- tungsten adatom on silver (110): r²SCAN+rVV10 (remark: the adatom is metastable, as it's lower once it enters or rearranges the surface) ΔEex (exchange with a surface atom) -0.622 eV
- single adatom of W on Ta(110) with one quarter of its top-layer sites taken by Mn: GGA-PBEsol (remark: a lower site may have been missed; the clean slab's structure differs between functionals; the added element's arrangement is assumed) ΔEex (exchange with a surface atom) -0.420 eV